Formula, Space group, Case, Method, Remark, Formation enthalpy [eV]
Hf₂Pt₉Ga, #123, "neutral V_Pt (site 3 of 4), 24-atom cell, from the pure elements", MACE-MPA-0 (machine-learned potential), -, 2.2
Ti₃Mo₂Ni, #123, "neutral V_Mo, 24-atom cell, from the pure elements", DFT (r2SCAN), -, 1.9
Hf₄C₃O, #65, "neutral V_C (site 1 of 2), 32-atom cell, from the pure elements", hybrid DFT (HSE06), doubtful: it includes the strain energy of another functional's geometry, 3.3
Ca₃HfPd₄, #123, "neutral Cᵢ, 32-atom cell, from the pure elements", hybrid DFT (HSE06), doubtful: it includes the strain energy of another functional's geometry, 0.4
Hf₆Ir₅Rh, #2, "neutral Ir_Hf (site 1 of 3), 24-atom cell, from the pure elements", DFT-PBEsol, -, 2.9
Au₁₃Cu₃, #38, "neutral V_Au (site 6 of 7), 32-atom cell, Cu-rich", vdW-DF3-opt2, doubtful: it includes the strain energy of another functional's geometry, 0.7
SnGeTe2, C2, "neutral Ge-on-Sn antisite (site 3 of 3), 36-atom cell, from the pure elements", optB86b-vdW, doubtful: it includes the strain energy of another functional's geometry, 0.4
TiTa₅Nb₂, #139, "neutral Ta_Nb, 32-atom cell, from the pure elements", vdW-DF2, doubtful: it includes the strain energy of another functional's geometry, 0.0